rev-vdW-DF2 predicts that N2/C49-TiSi2(021) (Si-terminated, a < c < b) has a ΔE_ZPE upon adsorption of 0.05 eV, a q_ads (Bader) of -2.61 e, a ΔΦ upon adsorption (1 adsorbate per 1.36 nm²) of -0.06 eV and a harmonic ν_max of the adsorbate of 719 cm-1.
rev-vdW-DF2 gives MoOF adsorbed on Mo(111) a ΔE_ZPE upon adsorption of 0.04 eV, a q_ads (Bader) of -1.13 e, a ΔΦ upon adsorption (1 adsorbate per 1.2 nm²) of 0.15 eV and a harmonic ν_max of the adsorbate of 538 cm-1.
rev-vdW-DF2 gives the Si-terminated MoSi2(10-11) slab (hexagonal bulk structure) with HI adsorbed (remark: some starts fell apart, so it may be short-lived) a ΔE_ZPE upon adsorption of 0.01 eV, a q_ads (Bader) of -0.11 e, a ΔΦ upon adsorption (1 adsorbate per 1.07 nm²) of 0.21 eV and a harmonic ν_max of the adsorbate of 1601 cm-1.
rev-vdW-DF2 predicts that cyclo[CH(SiI3)CHCHCHCH] adsorbed on Ru/Si-terminated CsCl-type RuSi(110) has a ΔE_ZPE upon adsorption of 0.02 eV, a q_ads (Bader) of -0.27 e, a ΔΦ upon adsorption (1 adsorbate per 0.97 nm²) of -0.42 eV and a harmonic ν_max of the adsorbate of 3103 cm-1.
rev-vdW-DF2 predicts that the HCHO adsorbate on Rh(111) has a ΔE_ZPE upon adsorption of 0.08 eV, a q_ads (Bader) of -0.42 e, a ΔΦ upon adsorption (1 adsorbate per 1.01 nm²) of -0.21 eV and a harmonic ν_max of the adsorbate of 2984 cm-1.
rev-vdW-DF2 predicts that SiF4(ads) on CoSi2(111) with Si termination has a ΔE_ZPE upon adsorption of 0.02 eV, a q_ads (Bader) of -0.05 e, a ΔΦ upon adsorption (1 adsorbate per 1.12 nm²) of 0.00 eV and a harmonic ν_max of the adsorbate of 981 cm-1.
rev-vdW-DF2 gives the H2O adsorbate on Ir(211) a ΔE_ZPE upon adsorption of 0.08 eV, a q_ads (Bader) of 0.10 e, a ΔΦ upon adsorption (1 adsorbate per 1.09 nm²) of -0.32 eV and a harmonic ν_max of the adsorbate of 3585 cm-1.
rev-vdW-DF2 gives CH3CCH on Al/Ir-terminated IrAl(110) a ΔE_ZPE upon adsorption of 0.08 eV, a q_ads (Bader) of -0.97 e, a ΔΦ upon adsorption (1 adsorbate per 1.02 nm²) of -0.55 eV and a harmonic ν_max of the adsorbate of 3005 cm-1.
rev-vdW-DF2 gives Al(C2H5)Br2(ads) on Al3Ti(110) with Al termination (remark: some starts fell apart, so it may be short-lived) a ΔE_ZPE upon adsorption of -0.01 eV, a q_ads (Bader) of -1.07 e, a ΔΦ upon adsorption (1 adsorbate per 1.4 nm²) of 0.31 eV and a harmonic ν_max of the adsorbate of 2968 cm-1.
rev-vdW-DF2 gives the Al(CH3)F2 adsorbate on Ru(0001) (remark: some starts fell apart, so it may be short-lived) a ΔE_ZPE upon adsorption of 0.01 eV, a q_ads (Bader) of -0.05 e, a ΔΦ upon adsorption (1 adsorbate per 1.02 nm²) of 0.03 eV and a harmonic ν_max of the adsorbate of 3028 cm-1.
rev-vdW-DF2 predicts that an AlH2F adsorbate on γ-phase TiAl(110) with Al termination (remark: a bond is so stretched that an adsorbate may be little more than its pieces) has a ΔE_ZPE upon adsorption of 0.07 eV, a q_ads (Bader) of -1.32 e, a ΔΦ upon adsorption (1 adsorbate per 1.37 nm²) of 0.38 eV and a harmonic ν_max of the adsorbate of 1337 cm-1.
rev-vdW-DF2 gives SiF3I on the silicon-terminated IrSi(011) surface, Miller index referred to axes b < a < c a ΔE_ZPE upon adsorption of 0.02 eV, a q_ads (Bader) of 0.00 e, a ΔΦ upon adsorption (1 adsorbate per 1.57 nm²) of -0.06 eV and a harmonic ν_max of the adsorbate of 944 cm-1.
rev-vdW-DF2 predicts that NH3 on Ni/Si-terminated NiSi(111) has a ΔE_ZPE upon adsorption of 0.11 eV, a q_ads (Bader) of 0.00 e, a ΔΦ upon adsorption (1 adsorbate per 1.16 nm²) of -0.96 eV and a harmonic ν_max of the adsorbate of 3412 cm-1.
rev-vdW-DF2 gives Al(CH3)3 adsorbed on Al/Sc-terminated Al3Sc(111) a ΔE_ZPE upon adsorption of 0.02 eV, a q_ads (Bader) of -0.31 e, a ΔΦ upon adsorption (1 adsorbate per 1.16 nm²) of 0.07 eV and a harmonic ν_max of the adsorbate of 3001 cm-1.